Simulation summary

Q: What does r2SCAN+rVV10 give for LaSi2 in P6/mmm?
A: The theoretical density is 5.02 g/cm³, the E<sub>compound</sub> − E<sub>competing</sub> phases is 32 meV per atom, the cohesive energy per atom is 5.32 eV/atom and the electronic density of states at the Fermi level N(E<sub>F</sub>) is 0.69 per eV per atom.
As measured, LaSi2 (tetragonal, ThSi2 type, I41/amd) has a density of 5 g/cm³.

Q: What does r2SCAN meta-GGA give for Ti7V2TlSnC8 in P3m1?
A: The theoretical density is 6.45 g/cm³, the cohesive energy per atom is 6.47 eV/atom and the electronic density of states at the Fermi level N(E<sub>F</sub>) is 0.261 per eV per atom.

Q: What does r2SCAN meta-GGA give for GaAlP2 in R3m?
A: The theoretical density is 3.23 g/cm³, the E<sub>compound</sub> − E<sub>competing</sub> phases is 3 meV per atom and the cohesive energy per atom is 3.94 eV/atom.

Task: estimate the HSEsol result for O<sub>24</sub>Pb<sub>8</sub>TcZr<sub>7</sub> in R3.
Answer: theoretical density 8.33 g/cm³ and E<sub>compound</sub> − E<sub>competing</sub> phases 47 meV per atom

Task: estimate the r2SCAN meta-GGA result for ZnB6N6 in P-1.
Answer: theoretical density 2.19 g/cm³, E<sub>compound</sub> − E<sub>competing</sub> phases 79 meV per atom and cohesive energy per atom 6.37 eV/atom

Task: estimate the r2SCAN meta-GGA result for La<sub>2</sub>O<sub>6</sub>W in I4<sub>1</sub>/acd.
Answer: theoretical density 6.84 g/cm³, E<sub>compound</sub> − E<sub>competing</sub> phases 17 meV per atom and cohesive energy per atom 6.91 eV/atom

Task: estimate the r2SCAN meta-GGA result for Cu<sub>2</sub>NiSr<sub>3</sub> in Cmcm.
Answer: theoretical density 4.54 g/cm³, cohesive energy per atom 2.97 eV/atom and electronic density of states at the Fermi level N(E<sub>F</sub>) 0.47 per eV per atom

Q: What does r2SCAN+rVV10 give for radium nitrate (Ra(NO<sub>3</sub>)<sub>2</sub>) in P2<sub>1</sub>/m (nonmagnetic calculation)?
A: The theoretical density is 4.19 g/cm³ and the cohesive energy per atom is 4.33 eV/atom.